First-principles data

| crystal | space group | functional | DOS within ~0.4 eV of EF [states/eV per atom] | near-EF spin polarization [%] | max. atomic spin moment ms [Bohr magnetons] |
|---|---|---|---|---|---|
| MnPtPd2Ni4 | P4mm, #99 | r²SCAN+rVV10 | 0.929 | -57.91 | 3.794 |